Simulation summary

crystal, symmetry, system, functional, strain energy [meV/atom], shear component of the stress tensor [GPa]
Pb3Mg3SSe5, P3m1, +3% shear strain between [0001] and [1-100], DFT-PBEsol, 2.859, 1.289
SnTe, No. 62, +3.6% shear strain between [010] and [001], r²SCAN+rVV10, 4.369, 1.203